At the PET-OMat-S (machine-learned potential) level, tetragonal Pt₃SrB (P4mm) (same cell size and shape as CaPt₃B) shows a Voigt–Reuss–Hill shear modulus of 54.10 GPa, an aggregate Young's modulus Y (VRH) of 147.8 GPa, a stiffness matrix element C11 of 245.0 GPa, a stiffness matrix element C12 of 162.3 GPa, a stiffness matrix element C13 of 149.4 GPa and a stiffness matrix element C33 of 247.6 GPa.
At the PET-OMAD-S (machine-learned potential) level, rhombohedral ordered Sn₃.₅Si₂.₅C (R3m) shows a Voigt–Reuss–Hill shear modulus of 24.41 GPa, an aggregate Young's modulus Y (VRH) of 65.26 GPa, a stiffness matrix element C11 of 97.84 GPa, a stiffness matrix element C12 of 44.12 GPa, a stiffness matrix element C13 of 48.41 GPa and a stiffness matrix element C33 of 127.2 GPa.
According to PET-MAD-S 1.6 (machine-learned potential), orthorhombic AlTi₅ZrAs₂ (Amm2) has a Voigt–Reuss–Hill shear modulus of 65.54 GPa, an aggregate Young's modulus Y (VRH) of 168.2 GPa, a ν (Hill average) of 0.283, an isotropic aggregate VP of 6.301 km/s, a S-wave velocity of the polycrystalline material of 3.464 km/s and a ΘD (elastic) of 445.9 K.
According to PET-OMat-S (machine-learned potential), tetragonal CoFeCaC₂ (I4̄m2) has a Voigt–Reuss–Hill shear modulus of 68.65 GPa, an aggregate Young's modulus Y (VRH) of 176.1 GPa, a stiffness matrix element C11 of 300.9 GPa, a stiffness matrix element C12 of 103.1 GPa, a stiffness matrix element C13 of 61.07 GPa and a stiffness matrix element C33 of 198.5 GPa.
At the HSE level, LaCdIn5 (P4/mmm) shows a Voigt–Reuss–Hill shear modulus of 19.67 GPa, an aggregate Young's modulus Y (VRH) of 51.85 GPa, a stiffness matrix element C11 of 73.21 GPa, a stiffness matrix element C12 of 25.57 GPa, a stiffness matrix element C13 of 39.60 GPa and a stiffness matrix element C44 of 22.26 GPa.
At the PET-OMat-S (machine-learned potential) level, trigonal Pb₂Cu₂YBa (P3̄m1) shows a Voigt–Reuss–Hill shear modulus of 27.21 GPa, an aggregate Young's modulus Y (VRH) of 68.15 GPa, a stiffness matrix element C11 of 102.9 GPa, a stiffness matrix element C12 of 29.28 GPa, a stiffness matrix element C13 of 23.75 GPa and a stiffness matrix element C33 of 64.58 GPa.
According to MACE-MPA-0 (machine-learned potential), tetragonal Mn₂GeSe₄ (I4̄2m) has a Voigt–Reuss–Hill shear modulus of 10.45 GPa, an aggregate Young's modulus Y (VRH) of 27.07 GPa, a ν (Hill average) of 0.295, an isotropic aggregate VP of 2.828 km/s, a S-wave velocity of the polycrystalline material of 1.526 km/s and a ΘD (elastic) of 170.4 K.
At the PET-OMat-S (machine-learned potential) level, orthorhombic ordered K₀.₅Na₀.₅CuS (Pnnm) shows a Voigt–Reuss–Hill shear modulus of 25.16 GPa, an aggregate Young's modulus Y (VRH) of 63.65 GPa, a frequency of the highest optical mode at Γ in the computed cell of 313.4 cm⁻¹, an energy relative to the ordered Imm2 structure of -0.848 meV per atom, a ν (Hill average) of 0.265 and an isotropic aggregate VP of 4.771 km/s.
According to r²SCAN, trigonal Mg₄Cd₂Se₃Te₃ (P3m1) has a Voigt–Reuss–Hill shear modulus of 15.14 GPa, an aggregate Young's modulus Y (VRH) of 40.72 GPa, a stiffness matrix element C11 of 68.12 GPa, a stiffness matrix element C12 of 33.00 GPa and a stiffness matrix element C13 of 29.05 GPa.
According to GGA-PBEsol, monoclinic CdSn₂Pb₃S₆ (C2/m) has a Voigt–Reuss–Hill shear modulus of 28.29 GPa, an aggregate Young's modulus Y (VRH) of 73.38 GPa, a ν (Hill average) of 0.297, an isotropic aggregate VP of 3.824 km/s, a S-wave velocity of the polycrystalline material of 2.055 km/s and a ΘD (elastic) of 236.7 K.
At the PET-OMat-S (machine-learned potential) level, tetragonal Pd₅Pt₂Fe₇ (P4/mmm) shows a Voigt–Reuss–Hill shear modulus of 78.99 GPa, an aggregate Young's modulus Y (VRH) of 202.0 GPa, a stiffness matrix element C11 of 283.2 GPa, a stiffness matrix element C12 of 36.89 GPa, a stiffness matrix element C13 of 122.3 GPa and a stiffness matrix element C33 of 249.4 GPa.
At the SevenNet-0 (machine-learned potential) level, orthorhombic CuNiCoZr (Pmmm) (same cell size and shape as TiCoNiCu) shows a Voigt–Reuss–Hill shear modulus of 72.04 GPa, an aggregate Young's modulus Y (VRH) of 200.6 GPa, a ν (Hill average) of 0.392, an isotropic aggregate VP of 6.552 km/s, a S-wave velocity of the polycrystalline material of 2.761 km/s and a ΘD (elastic) of 406.4 K.
At the PET-OMAD-S (machine-learned potential) level, hexagonal Ga₄MgLa (P6/mmm) shows a Voigt–Reuss–Hill shear modulus of 29.41 GPa, an aggregate Young's modulus Y (VRH) of 76.18 GPa, a stiffness matrix element C11 of 96.91 GPa, a stiffness matrix element C12 of 53.42 GPa, a stiffness matrix element C13 of 37.60 GPa and a stiffness matrix element C33 of 106.6 GPa.
According to PET-OMat-S (machine-learned potential), trigonal Lu₂MgS₃ (P3̄m1) has a Voigt–Reuss–Hill shear modulus of 47.95 GPa, an aggregate Young's modulus Y (VRH) of 121.9 GPa, a stiffness matrix element C11 of 144.6 GPa, a stiffness matrix element C12 of 57.41 GPa, a stiffness matrix element C13 of 63.64 GPa and a stiffness matrix element C33 of 138.6 GPa.
According to PET-MAD-S 1.6 (machine-learned potential), orthorhombic ordered ZnSe₀.₂₅Te₀.₇₅ (Cmmm) has a Voigt–Reuss–Hill shear modulus of 32.88 GPa, an aggregate Young's modulus Y (VRH) of 83.72 GPa, a ν (Hill average) of 0.273, an isotropic aggregate VP of 3.958 km/s, a S-wave velocity of the polycrystalline material of 2.211 km/s and a ΘD (elastic) of 260.2 K.
At the SevenNet-0 (machine-learned potential) level, TaNb4TiC3 (Cm) shows a Voigt–Reuss–Hill shear modulus of 65.43 GPa, an aggregate Young's modulus Y (VRH) of 177.2 GPa, a ν (Hill average) of 0.354, an isotropic aggregate VP of 5.901 km/s, a S-wave velocity of the polycrystalline material of 2.804 km/s and a ΘD (elastic) of 388.6 K.
At the MACE-MPA-0 (machine-learned potential) level, rhombohedral PdPt₂NiSc₄ (R3̄m) shows a Voigt–Reuss–Hill shear modulus of 40.63 GPa, an aggregate Young's modulus Y (VRH) of 109.5 GPa, a stiffness matrix element C11 of 177.1 GPa, a stiffness matrix element C12 of 93.37 GPa, a stiffness matrix element C13 of 87.39 GPa and a stiffness matrix element C33 of 185.1 GPa.
At the PET-OMat-S (machine-learned potential) level, FeMn4Ni4 (I4/mmm) (remark: not the ground state) shows a Voigt–Reuss–Hill shear modulus of 101.6 GPa, an aggregate Young's modulus Y (VRH) of 234.0 GPa, a stiffness matrix element C11 of 270.8 GPa, a stiffness matrix element C12 of -32.81 GPa, a stiffness matrix element C13 of 83.79 GPa and a stiffness matrix element C33 of 205.0 GPa.
According to rev-vdW-DF2, cubic TlCaNaSi (F4̄3m) has a Voigt–Reuss–Hill shear modulus of 22.71 GPa, an aggregate Young's modulus Y (VRH) of 56.38 GPa, a stiffness matrix element C11 of 66.08 GPa, a stiffness matrix element C12 of 21.40 GPa, a stiffness matrix element C44 of 22.97 GPa and a ν (Hill average) of 0.241.
According to PET-MAD-S 1.6+D3(BJ) (machine-learned potential), monoclinic LiLuBaTe₃ (P2₁/m) has a Voigt–Reuss–Hill shear modulus of 22.05 GPa, an aggregate Young's modulus Y (VRH) of 54.83 GPa, a ν (Hill average) of 0.243, an isotropic aggregate VP of 3.284 km/s, a S-wave velocity of the polycrystalline material of 1.913 km/s and a ΘD (elastic) of 198.5 K.
According to GGA-PBEsol, rhombohedral LaOH (R3̄m) has a Voigt–Reuss–Hill shear modulus of 46.89 GPa, an aggregate Young's modulus Y (VRH) of 120.3 GPa, a stiffness matrix element C11 of 177.9 GPa, a stiffness matrix element C12 of 74.81 GPa and a stiffness matrix element C13 of 50.22 GPa.
According to GGA-PBEsol, tetragonal HgPb₄S₃Se₂ (I4/mmm) has a Voigt–Reuss–Hill shear modulus of 24.88 GPa, an aggregate Young's modulus Y (VRH) of 64.21 GPa, a stiffness matrix element C11 of 79.55 GPa, a stiffness matrix element C12 of 47.07 GPa, a stiffness matrix element C13 of 19.99 GPa and a stiffness matrix element C33 of 128.3 GPa.
At the GGA-PBEsol level, trigonal PtCsO₆I (P312) shows a Voigt–Reuss–Hill shear modulus of 23.45 GPa, an aggregate Young's modulus Y (VRH) of 61.76 GPa, a stiffness matrix element C11 of 148.3 GPa, a stiffness matrix element C12 of 77.40 GPa, a stiffness matrix element C13 of 20.27 GPa and a stiffness matrix element C33 of 57.58 GPa.
According to PET-MAD-S 1.6 (machine-learned potential), tetragonal Ir₄Mg₂SrSi₄ (I4̄2m) has a Voigt–Reuss–Hill shear modulus of 67.28 GPa, an aggregate Young's modulus Y (VRH) of 174.0 GPa, a stiffness matrix element C11 of 225.2 GPa, a stiffness matrix element C12 of 66.98 GPa, a stiffness matrix element C13 of 108.2 GPa and a stiffness matrix element C33 of 258.2 GPa.